Computed values

| Compound | Space group | Case | Functional | Remark | Surface energy σ [J m-2] |
|---|---|---|---|---|---|
| AlBa3N3(0001) slab | No. 176 | 11.1 Å slab | PBEsol+D3(BJ) | doubtful: it includes the strain energy of another functional's geometry | 0.79 |
| Al2Pd4Mg3(11-20) slab | No. 164 | 8.7 Å slab | DFT-PBEsol | - | 1.28 |
| RhMnSrGe2(100) slab | No. 119 | 4.1 Å slab | SevenNet-l3i5 (machine-learned potential) | - | 0.98 |
| Ca3Au2AgIn3 | P-62m | (10-10) surface, 6.8 Å film | DFT-r2SCAN | - | 0.93 |